## the gas-phase reaction Cr(acnac)3 → Cr(acnac)2 + acnac, acnac: 4-methylamino-3-penten-2-onato
ωB97M-V//PBE0-D3(BJ) results
remark: not checked against measurements
bond dissociation enthalpy at 298 K: 309.1 kJ/mol
G(products) − G(reactants) at 298 K and 1 bar: 237 kJ/mol
G(products) − G(reactants) at 500 K and 1 bar: 188 kJ/mol
G(products) − G(reactants) at 700 K and 1 bar: 140 kJ/mol

## gas-phase reaction AlCl2(OH) → AlCl2 + OH
r²SCAN-D4//PBE0-D3(BJ) results
remark: not checked against measurements
bond dissociation enthalpy at 298 K: 509.7 kJ/mol

## gas-phase reaction Ru(iPr-amd)3 → Ru(iPr-amd)2 + iPr-amd, iPr-amd: N,N'-diisopropylacetamidinato
ωB97M(2)//PBE0-D3(BJ) results
remark: not checked against measurements
bond dissociation enthalpy at 298 K: 329.6 kJ/mol

## gas-phase reaction Zr(NMe2)(OMe)3 → Zr(OMe)3 + NMe2
CCSD(T)//PBE0-D3(BJ) results
remark: not checked against measurements
bond dissociation enthalpy at 298 K: 356.7 kJ/mol

## gas-phase reaction Zr(OSiMe3)4 → Zr(OSiMe3)3 + OSiMe3
ωB97M(2)//PBE0-D3(BJ) results
remark: not checked against measurements
bond dissociation enthalpy at 298 K: 566.6 kJ/mol

## gas-phase reaction Ti(SiH3)(OMe)3 → Ti(SiH3)(OMe)2 + OMe
ωB97M(2)//PBE0-D3(BJ) results
remark: not checked against measurements
bond dissociation enthalpy at 298 K: 433.4 kJ/mol

## gas-phase reaction InMe2(Me-amd) → InMe2 + Me-amd, Me-amd: N,N'-dimethylacetamidinato
CCSD(T)//PBE0-D3(BJ) results
remark: not checked against measurements; the program warned about an electronic state
bond dissociation enthalpy at 298 K: 377.1 kJ/mol

## gas-phase reaction HfF4(NHMe2) → HfF4 + HNMe2
PBE0-D3(BJ) results
remark: not checked against measurements
bond dissociation enthalpy at 298 K: 108.5 kJ/mol
ΔS of reaction at T = 298 K and p = 1 bar: 154 J/(mol K)

## gas-phase reaction ReCp(CO)2(NH3) → ReCp(CO)2 + NH3
CCSD(T)//PBE0-D3(BJ) results
remark: not checked against measurements
bond dissociation enthalpy at 298 K: 159.4 kJ/mol

## gas-phase reaction GaCl2(OiPr) → GaCl(OiPr) + Cl
r²SCAN-D4//PBE0-D3(BJ) results
remark: not checked against measurements
bond dissociation enthalpy at 298 K: 402.3 kJ/mol

## gas-phase reaction GeF(OH)3 → Ge(OH)3 + F
ωB97M(2)//PBE0-D3(BJ) results
bond dissociation enthalpy at 298 K: 536.5 kJ/mol

## gas-phase reaction Si(NH2)4 → Si(NH2)3 + NH2
ωB97M-V//PBE0-D3(BJ) results
remark: not checked against measurements
bond dissociation enthalpy at 298 K: 482.8 kJ/mol
G(products) − G(reactants) at 298 K and 1 bar: 426 kJ/mol
G(products) − G(reactants) at 500 K and 1 bar: 388 kJ/mol
G(products) − G(reactants) at 700 K and 1 bar: 350 kJ/mol